Computed values

| compound | space group | system | method | remark | result |
|---|---|---|---|---|---|
| gadolinium-doped wurtzite Al0.75Sc0.25N (16.7% of cation sites) | - | zero pressure, one Al28Sc12Gd8N48 SQS | r²SCAN | the same calculation in r2SCAN+rVV10 missed its lab check | thickness-extensional coupling factor squared, k_t² 16.4 % |
| reaction CF3CH2OH(g) + e⁻ → CF3(g) + CH2OH⁻(g) | - | parent molecule: 2,2,2-trifluoroethanol | CCSD(T)//ωB97X-D3(BJ) | not checked against measurements | thermodynamic threshold (T = 0 K) 4.31 eV |
| Si(111) surface with each topmost Si atom bonded to one H atom | - | etch step (*Si)GeHCl2 + HF(g) + H2O(g) → *SiH + GeHCl2F(g) + H2O(g) (HF breaking the last Ge-Si back bond, with H2O as the proton's relay), in-plane cell area of 1.15 nm² | transition-state theory on HSE06-D3(BJ)//r2SCAN+rVV10 with a CCSD(T) cluster correction | r2SCAN+rVV10 missed its lab check on barriers | log₁₀ of the surface reaction rate constant k (s⁻¹) from the adsorbed state at 25 °C -29.7; log₁₀ of the surface reaction rate constant k (s⁻¹) from the adsorbed state at 250 °C -12.3; log₁₀ of the surface reaction rate constant k (s⁻¹) from the adsorbed state at 600 °C -3.1 |
| tetragonal SrPt2Cd4 | P42/mnm | r2SCAN-relaxed structure | HSE06 + Boltzmann transport with a constant mean free path | the same calculation in r2SCAN missed its lab check; a component's sign depends on the scattering that is assumed | low-field Hall coefficient R0 for H ∥ a at T = 295 K 0.574 ×10⁻¹⁰ m³/C; ordinary weak-field Hall coefficient at 295 K with the field along the c axis (negative for electron-like carriers) -0.220 ×10⁻¹⁰ m³/C; ordinary Hall coefficient R0 in the weak-field limit at 295 K, averaged over directions (negative for electron-like carriers) 0.309 ×10⁻¹⁰ m³/C |